First-principles data

* amorphous indium gallium zinc oxide with an atomic ratio of In:Ga:Zn = 5:1:3, O atom (bonded to 1 In, 1 Ga and 2 Zn; 3.30 Å from the defect) at interstitial H (charge +1; as a hydroxyl; nearest metals In at 2.6 Å, Zn at 2.6 Å, In at 2.6 Å, In at 2.6 Å and In at 2.7 Å): r²SCAN (remark: not checked against measurements; a learned potential made the glass; without the cell's charged background, about 0.2 eV higher per unit of positive charge; with the core hole its sign may differ) initial-state contribution to the O 1s binding energy shift from the average over O atoms in the defect-free film 0.26 eV, O 1s BE shift (initial state only, same atom, defective minus pristine) 0.08 eV
* Sc-doped wurtzite AlN with Sc on 16.7% of cation sites, filling adjacent (0001) planes one after another, supercell of Al40Sc8N48, σij = 0 for all components: HSE06 unit-cell parameter a 3.170 angstrom, cell length c 5.051 angstrom
* gaseous PCl2(NHtBu), name: (tert-butylamino)dichlorophosphine: B2GP-PLYP-D3(BJ)//ωB97X-D3(BJ) (remark: not checked against measurements) ionization energy without geometry relaxation 9.46 eV, adiabatic electron affinity (AEA) with the anion as a loose complex of fragments 1.11 eV, VDE (fragmented anion, loosely held together) 3.84 eV
* amorphous InGaZnO4, O atom (of a hydroxyl; neighbours Zn at 2.05 Å (which has 4 O), Zn at 2.09 Å (5 O), In at 2.28 Å (6 O); H at 0.971 Å; 0.97 Å from the defect) at interstitial H (charge +1; as a hydroxyl; nearest metals Zn at 2.3 Å, Zn at 2.3 Å, Zn at 2.5 Å, In at 2.6 Å and Ga at 2.9 Å), 1 eV broadening, energy scale calibrated to ZnO's measured peak: r²SCAN with a full core hole (remark: not checked against measurements; a learned potential made the glass) X-ray absorption cross-section σ at O K-edge peak 1 of 2 1.69 Mb, oxygen K-edge photoabsorption cross section at peak 2 of 2 0.49 Mb
* one N atom replacing one O atom in amorphous In-Ga oxide (In:Ga atomic ratio 1:5), at an O site with original Ga–O bond lengths of 1.84, 1.90 and 1.98 Å: r²SCAN (remark: a learned potential made the glass; not checked against measurements, and a related check on crystals missed; a single hole may be bound too weakly; one site in one model; includes a lasting rearrangement of the glass) effective U of the defect -0.02 eV
* quartz (silicon dioxide) (P3221), substitutional Se on the O site, net magnetization 1 μB (q = +1), 0 μB (q = 0): r²SCAN configuration coordinate displacement ΔQ for the +1/0 transition 1.77 amu^½ Å, maximum displacement of any atom between the q = +1 and q = 0 geometries 0.13 angstrom
* reactant complex of the gas-phase oxidative addition RhCp + CH3CH2I → Rh(C2H5)CpI, triplet electronic state: PW6B95-D3(BJ)//ωB97X-D3(BJ) (remark: not checked against measurements) ΔH(298 K) relative to separated reactants -92.4 kJ mol⁻¹
* a-InZnO (In:Zn = 1:3), O atom (bonded to 2 In and 2 Zn at 1.97 to 2.18 Å) (the lower in coupling of 2 such), defect-free quenched configuration #3: HSE06 on r²SCAN geometries (remark: such values missed their lab check; a learned potential made the glass) oxygen-17 quadrupolar coupling C_Q -1.78 MHz
* surface step cyclo[C(CH2CH3)CH2CH2CH2CH]* → cyclo[C(CH2CH3)CH2CH2CHCH]* + H* on the Ru/Si-terminated CsCl-type RuSi(110) surface: rev-vdW-DF2 (remark: not checked against measurements) reaction energy at infinite separation of the adsorbed species 0.27 eV
* gas-phase dissociation BH2(NMe2) → BH2 + NMe2: B2GP-PLYP-D3(BJ)//ωB97X-D3(BJ) (remark: not checked against measurements) BDE(0 K) 5.60 eV
* splitting of surface-bound Si2H6 into 2 surface-bound SiH3 fragments on molybdenum(110) with a pre-existing bromine coverage of 3.6 atoms per nm², supercell area of 1.12 nm²: harmonic transition-state theory on rev-vdW-DF2 (remark: this method missed its lab check on clean surfaces' barriers; an adsorbed state may be short-lived; only an estimate, as no saddle converged; further bonds break past the saddle) log₁₀(k_−1/s⁻¹), reverse step, per site with θ = 1 for each reacting adsorbate, T = 300 °C -6.8
* amorphous Al2O3 surface with an OH density of 7.2 nm⁻², reaction Mo(cht)(CO)3 → Mo(cht)(CO)2* + CO (Mo(cht)(CO)3 = tricarbonyl(cycloheptatriene)molybdenum) at a full inhibitor layer of aniline (bound by aniline + OH* → C6H6N* + H2O; 4.5 per nm²), less one molecule per cell,, at a gas pressure of 10 Pa, in a 1.11 nm² simulation cell: transition-state theory on optB88-vdW//r²SCAN+rVV10 (remark: not checked against measurements; from a constrained structure, not a true saddle; one patch of a glass that a learned potential made; the final products' energy is unknown; the slab has a lower form; with estimated vibrations) log10(net TOF / s⁻¹) at 150 °C, without competing reactions -49.8, log10(net TOF / s⁻¹) at 250 °C, without competing reactions -40.7, log10(net TOF / s⁻¹) at 350 °C, without competing reactions -34.5